First-principles data

Crystal; Space group; Case; Functional; Remark; Result; experimental value
ordered BaSe₀.₅Te₀.₅; #59; -; BLYP; -; computed minimum direct band gap 1.799 eV; -
PtSe₂; #166; -; HSE12s; -; computed minimum direct band gap 1.113 eV; -
CsHSe; -; (100)-oriented film, around 10 Å in thickness, indices relative to the ordered structure's axes; PBEsol+D3(BJ); -; computed minimum direct band gap 2.855 eV; -
Ca₂PN₃; #64; -; GW (G₀W₀@r2SCAN); -; computed minimum direct band gap 4.228 eV; -
ordered In₀.₅Ga₀.₅P; #8; (010)-oriented surface, film thickness 4.0 Å; HISS; -; computed minimum direct band gap 3.088 eV; bulk In0.5Ga0.5P (alloy, F-43m): band gap = 1.9 eV (298 K, direct, random alloy (disordered Ga/In))
Ag2HgGeS3Te; Cm; -; HISS; -; "computed minimum direct band gap 1.285 eV; hole conductivity effective mass (directional harmonic mean) 0.725 m0"; -
BaLaCuS₃; #11; -; HSE06 hybrid DFT; -; computed minimum direct band gap 1.780 eV; -
KNa₂VO₄; -; (100)-oriented film, slab thickness of about 14 Å, indexed in the ordered cell, O atoms nearest the surface replaced with Se; DFT-LDA; -; computed minimum direct band gap 1.565 eV; -
K₂SrCd₂O₄; #12; -; OFR2; -; computed minimum direct band gap 1.462 eV; -
Ge₂Si; #5; (001)-oriented surface, 12.1 Å thick hydrogen-passivated film; r2SCAN meta-GGA; -; computed minimum direct band gap 1.710 eV; -
AgCdInSe₃; #8; (010)-oriented surface, film thickness 10.7 Å; HSE12s; -; computed minimum direct band gap 1.907 eV; -
FrCuO; #63; (100)-oriented surface, film thickness 9.1 Å; HISS+SOC; -; computed minimum direct band gap 1.909 eV; -
Cs₂AgBiCl₆; #87; (100)-oriented surface, film thickness 15.1 Å; r2SCAN meta-GGA; -; computed minimum direct band gap 2.287 eV; -
Hg₃STe₂; #36; (100)-oriented surface, film thickness 6.7 Å; HSE06 hybrid DFT; -; computed minimum direct band gap 1.872 eV; -
Hf5SSe8Te; Cm; sheet, 1 layer; HSE03; -; computed minimum direct band gap 1.739 eV; -
MgAg₂GeO₄; #82; -; HSE06 hybrid DFT; -; "computed minimum direct band gap 2.066 eV; hole conductivity effective mass (directional harmonic mean) 2.498 m0"; -
Rb₂Au₂SeTe; #38; (010)-oriented surface, film thickness 7.0 Å; r2SCAN meta-GGA; doubtful: the cells may differ in a second way, such as a distortion that only some of them made, so their differences needn't come from the stated change; computed minimum direct band gap 2.234 eV; -